Computed values

Calculations on Ag2TlNbO4 [No. 121] with SevenNet-l3i5 (machine-learned potential) yield a ΔE_f of -1.2 eV atom⁻¹. With HSE06, we obtain for WCo3Si4 [No. 146] a ΔE_f of -0.1 eV atom⁻¹. With HSE06+D3(BJ), we obtain for TaMo3S5Te3 [No. 156] (remark: doubtful: it includes the strain energy of another functional's geometry) a ΔE_f of -0.8 eV atom⁻¹. Calculations on Lu4FeCd3 [No. 123] with PET-OMat-S (machine-learned potential) (remark: doubtful: it relaxed to a cell whose proportions differ from the given one's by over 8%) yield a ΔE_f of -0.2 eV atom⁻¹. Calculations on Sb2Te3 [R-3c] with r²SCAN-L yield a ΔE_f of 0.0 eV atom⁻¹. When Sb2Te3 (R-3m) is measured, the formation enthalpy is -56.49 kJ/mol, or -0.1171 eV/atom (273 K, metal solution calorimetry). With r2SCAN, we obtain for CdGa2PbAs4 [No. 121] a ΔE_f of -0.2 eV atom⁻¹. Calculations on LaCu4In [Cmmm] with PBEsol yield a ΔE_f of -0.2 eV atom⁻¹. Calculations on SrCaIr2In8 [No. 25] with PET-OMat-S (machine-learned potential) yield a ΔE_f of -0.3 eV atom⁻¹. Calculations on Cd2Zr3O8 [C2/m] with SevenNet-l3i5 (machine-learned potential) yield a ΔE_f of -2.6 eV atom⁻¹. Calculations on NaH3NBr [P21] with PBEsol yield a ΔE_f of -0.8 eV atom⁻¹. Calculations on CoNiCu3 [No. 44] with SevenNet-l3i5 (machine-learned potential) yield a ΔE_f of 0.0 eV atom⁻¹. With r2SCAN, we obtain for Zn4CdS4Te [I4/m] a ΔE_f of -0.5 eV atom⁻¹. Calculations on SrPtSn3 [No. 107] with PBEsol yield a ΔE_f of -0.7 eV atom⁻¹. With LDA, we obtain for Cd2ZnSe2Te [I-4m2] a ΔE_f of -0.5 eV atom⁻¹. With HSE06, we obtain for MgInSnAs [No. 99] (remark: doubtful: it includes the strain energy of another functional's geometry) a ΔE_f of -0.1 eV atom⁻¹. With SevenNet-l3i5+D3(BJ) (machine-learned potential), we obtain for ordered In0.8Ga0.2As [No. 82] a ΔE_f of -0.2 eV atom⁻¹. With PET-OMat-S (machine-learned potential), we obtain for LaPdAl [No. 62] a ΔE_f of -0.8 eV atom⁻¹. With PBEsol, we obtain for La2ScSn2 [No. 71] a ΔE_f of -0.7 eV atom⁻¹. With LDA, we obtain for In5Ga3N4As4 [No. 160] (remark: doubtful: it includes the strain energy of another functional's geometry) a ΔE_f of -0.1 eV atom⁻¹. With PBEsol, we obtain for Sr4Si3O10 [No. 139] a ΔE_f of -2.9 eV atom⁻¹. Calculations on Nb3Ru4Sn [No. 166] with PBEsol yield a ΔE_f of -0.2 eV atom⁻¹. With PBEsol, we obtain for Fe2Co5Ni3 [No. 12] a ΔE_f of 0.0 eV atom⁻¹. With r2SCAN, we obtain for ZrTaCSn [No. 156] a ΔE_f of -0.7 eV atom⁻¹. With PBEsol, we obtain for La2SbTe [No. 227] a ΔE_f of -1.5 eV atom⁻¹.